[RPA@PBEsol//r²SCAN+rVV10] initially bare Si0.5Ge0.5(100), with buckled dimers (p(2×2)), after adsorbing 3.3 HF per nm², reaction HF(g) → HF(surface, split or whole), A = 1.23 nm² per surface cell (remark: r2SCAN+rVV10 missed its lab check on metals; one random arrangement of the alloy): avg. reaction energy, zero to current coverage = -2.53 eV
[r²SCAN+rVV10] hydroxylated rutile SnO2(110) with 4.7 terminal and 4.7 bridging OH groups per nm², reaction OH* + CF3COOH → O2CCF3* + H2O (surface group's replacement), lateral cell area of 1.29 nm² (remark: sensitive to the slab's thickness): net charge of the reacting Sn atom from Bader analysis of the transition state = 2.59 e, net charge of the reacting H atom from Bader analysis of the transition state = 0.65 e
[transition-state theory on r²SCAN+rVV10] clean copper (111) surface, reaction B2H6 → H* + B2H5* (dissociative adsorption), lateral cell area of 0.88 nm² (remark: this method missed its lab check on barriers): lg(k/s⁻¹), adsorbed state → TS, at 300 °C = 10.1, lg(k/s⁻¹), adsorbed state → TS, at 400 °C = 10.5
[HSE06//r²SCAN+rVV10] HF-treated ZnO(10-10) (wurtzite, bare before treatment, 1.5 molecules adsorbed per nm²), A = 1.34 nm² per surface cell: slab VBM vs. vacuum = -7.35 eV, E_LUMO − E_vac of the slab = -4.77 eV
[r²SCAN+rVV10//rev-vdW-DF2] the reaction Mo(PF3)6(g) + 6 (CH3)2NNH2(g) → Mo(s) + 12 HCN(g) + 6 PH3(g) + 18 HF(g) (remark: this method missed its lab check, putting depositions too far uphill): ΔE_elec of reaction = 33.26 eV, free energy change of the reaction at 200 °C, 1 bar of each gas = 8.51 eV, free energy change of the reaction at 300 °C, 1 bar of each gas = 4.07 eV, free energy change of the reaction at 400 °C, 1 bar of each gas = -0.38 eV
[PBEsol + Boltzmann transport with a constant mean free path] Lu5Au2Te2 (space group Cmce), r2SCAN structure, axes b < c < a (remark: the same calculation in r2SCAN missed its lab check; without dispersion, so weakly bound layers or chains may lie too far apart; so anisotropic that a polycrystal's value can lie far from the mean): ordinary Hall coefficient R0 at 295 K in a weak field parallel to a (negative for electron-like carriers) = 9.49 ×10⁻¹⁰ m³/C, low-field Hall coefficient R0 for H ∥ b at T = 295 K = -3.74 ×10⁻¹⁰ m³/C, weak-field ordinary Hall constant at 295 K for a c-axis field (positive if hole-like) = 6.02 ×10⁻¹⁰ m³/C, direction-averaged ordinary low-field Hall coefficient RH at 295 K (negative for electrons) = 3.93 ×10⁻¹⁰ m³/C
[ωB97M-V/C-PCM//B3LYP-D4] aqueous cleavage of the Si-O bond of SiF3-OB(OH)3⁻ (a cluster model of borosilicate glass) by F⁻, 3 additional explicit water molecules, 1 M etchant, associative mechanism (remark: this method missed its lab check; the change with temperature is unreliable; continuum solvation is poor at so high a charge): log10 of the per-bond transition state theory rate in s⁻¹ at 80 °C in 1 M etchant = 4.1
[PBEsol at r²SCAN's lattice] ordered Hf0.5Zr0.5O2 (space group Pc), C dopant on an O site (C_{O}), polar orthorhombic phase, Hf and Zr in alternate (001) planes, charge +2, at a 4-fold site of O, C1 symmetry, local vibrational mode: the 2nd highest of 2, an asymmetric O-C-Zr stretch (remark: its lab check passed, but had no case like this): ν_harm = 856 cm⁻¹
[RPBE//rev-vdW-DF2] PF3 on CsCl-type RuSi(110) with mixed Ru/Si termination, lateral cell area: 0.97 nm² (remark: not checked against measurements): average adsorption energy per adsorbate at a coverage of 1.0 nm⁻² (negative if bound) = -0.98 eV, average adsorption energy per adsorbate at a coverage of 2.1 nm⁻² (negative if bound) = -0.94 eV, average adsorption energy per adsorbate at a coverage of 3.1 nm⁻² (negative if bound) = -0.91 eV, average adsorption energy per adsorbate at a coverage of 4.1 nm⁻² (negative if bound) = -0.84 eV, average adsorption energy per adsorbate at a coverage of 5.1 nm⁻² (negative if bound) = -0.41 eV, average adsorption energy per adsorbate at a coverage of 6.2 nm⁻² (negative if bound) = 0.07 eV
[r2SCAN meta-GGA] amorphous indium gallium zinc oxide with an atomic ratio of In:Ga:Zn = 3:1:2, Ga atom (bonded to 4 O; 3.50 Å from the defect) at an O vacancy holding two H (charge +2; as one H on metal and a hydroxyl; the missing O was bonded to 2 In and 1 Ga; nearest metals Ga at 1.8 Å, In at 2.2 Å, In at 2.4 Å, Ga at 3.4 Å and Zn at 3.5 Å) (remark: such values missed their lab check; a learned potential made the glass; the sign means little, as η is near 1): C_Q(⁷¹Ga) = 11.1 MHz, asymmetry parameter η of the electric field gradient tensor = 0.97
[rev-vdW-DF2//r²SCAN+rVV10] SiH2(NHtBu)2 adsorbed on chlorinated monoclinic HfO2(-111), with 2.3 terminal Cl and 6.9 bridging Cl per nm², coverage 0.76 per nm², intact (remark: not checked against measurements): Ead (negative values indicate attraction to the surface) = -0.62 eV
[LAK on r²SCAN geometries] amorphous InGaZnO4 quenched at 3 K/ps, O atom (bonded to 2 In and 1 Zn; 2.66 Å from the defect) at interstitial H (charge -1; as H on metal; nearest metals Zn at 1.6 Å, Zn at 1.7 Å, Ga at 2.7 Å, In at 2.9 Å and In at 3.3 Å) (remark: such values missed their lab check; a learned potential made the glass; usually not the lowest form at this charge): ¹⁷O C_Q = 4.39 MHz
[HSE06 hybrid DFT] ZB InAs, Cl dopant on an As site (Cl_{As}), defect charge of +2: radial distance R of the 4 nearest In atoms from Cl = 2.93 Å, radial force constant kr between Cl and each of its 4 nearest In neighbours = -0.4 eV/Å²
[PBE0-D3(BJ)/SMD//B3LYP-D4] wet-chemical scission of the titanium silicate model compound Ti(OH)3–OSi(OH)3 at its Ti–O linkage by HF combined with H3O⁺ in aqueous medium, extra explicit H2O: 3, etchant: 1 mol/L, preassociated, pathway: metal binds incoming ligand first (remark: this method missed its lab check; the change with temperature is unreliable; the metal has fewer neighbors than in many solids, so may react far more easily than its film; the metal may hold too few waters; ωB97M-V's barriers on metals are below measured ones; forms with a further bridge, which can be much lower, were left out): log₁₀(k_TST/s⁻¹) per bond (80 °C, [preassociated etchant] = 1 M) = 7.3
[RPBE//rev-vdW-DF2] formation of SiH* and Me-amd* from SiHN(C(CH3)(NCH3))(CH3)* on the Si-terminated (011) facet of IrSi (indexed with b < a < c), Me-amd: N,N'-dimethylacetamidinate (remark: the saddle has no imaginary mode on a rigid slab): activation barrier relative to the adsorbed reactant = 0.82 eV
[r²SCAN ΔSCF on r²SCAN+rVV10 geometries] OH- and H-passivated Si(100)-2×1 (one of each per dimer, OH lining one side of the row and H the other), C atom (in C5H8O2; bonded to H and 2 C) of reacted acetylacetone (enol) (inserted into a surface Si-Si bond), 0.85 nm⁻² coverage (remark: other products may be lower): C 1s BE (vs. E_vac of the adsorbate-free surface, one-point calibration to experiment) = 288.60 eV